Simulation summary

Compound  Case  Functional  Remark  Result
the 180° domain wall on (21-30) in wurtzite ZnO  an IDB* with a kink every 2½ cells, whose step moves those kinks, at -4% biaxial strain across the polar axis  r2SCAN+rVV10  not checked against measurements; small changes of the gap are unreliable  computed electronic band gap (of a single domain, on the supercell's k-mesh) 1.15 eV; computed electronic band gap (with the walls, on the supercell's k-mesh) 1.14 eV; valence band maximum referenced to the monodomain VBM 0.05 eV; CBM shift with respect to the single domain 0.05 eV
Ba2HfO4 (Ruddlesden-Popper)  (001) film at +2% biaxial strain, space group I4/mmm  r2SCAN+rVV10  not checked against measurements; functionals give different space groups  computed electronic band gap 3.84 eV
zinc blende Al0.67Sc0.33N doped with 8.33% La on the cation sites  stress-free, one quasi-random Al28Sc16La4N48 cell  PBEsol  the same calculation in HSE06 missed its lab check  computed electronic band gap (counting any defect levels) 2.26 eV
tetragonal (P42/nmc) Hf0.5Zr0.5O2 with La on 6.25% of the cation sites and compensating vacancies on 1.56% of the O sites  clamped to the polar phase's (111) plane at +3% biaxial strain, in its own lowest orientation, one quasi-random Hf15Zr15La2O63 cell  LDA  not checked against measurements; the tetragonal cell is distorted, and is tetragonal only on average  computed electronic band gap (counting any defect levels) 3.85 eV